Calculated properties

We ran PBEsol (partly with r2SCAN force constants) + T-matrix and Boltzmann transport on interstitial Ti in 4H-SiC [P63mc] (4H polytype, charge +2, 2 unpaired electrons, no free-carrier scattering, 1e20 defects/cm³, 300 K, relaxation-time approximation) (remark: the same calculation in r2SCAN missed its lab check on dopants that give free carriers; the defect's scattering is probably a little low; leaves out scattering by the defect's spin or reorientation; from a small supercell, whose images affect the defect strongly; the force constants are rough) and found that its phonon frequency (below which 50% of the heat is carried) is 3.0 THz and its phonon mean free path (below which 50% of the heat is carried) is 1200 nm.
We ran PBEsol (partly with r2SCAN force constants) + T-matrix and Boltzmann transport on O-site S (S_{O}) in corundum-type Ga₂O₃ (neutral, 1e20 defects/cm³, 300 K, relaxation-time approximation) (remark: the same calculation in r2SCAN missed its lab check) and found that its phonon frequency (below which 50% of the heat is carried) is 2.4 THz and its phonon mean free path (below which 50% of the heat is carried) is 65 nm.